Calculated properties

InGaZnO₄ quenched into the amorphous state at 270 K ps⁻¹, O atom (bonded to 2 In, 1 Ga and 1 Zn; 3.96 Å from the defect) at an O vacancy (charge +2; the missing O was bonded to 2 In and 1 Ga; nearest metals Ga at 2.1 Å, In at 2.4 Å, In at 2.8 Å, Ga at 3.5 Å and In at 3.8 Å) by LAK on r²SCAN geometries (remark: such values missed their lab check; a learned potential made the glass; includes a lasting rearrangement of the glass) → quadrupole coupling C_Q of ¹⁷O 0.96 MHz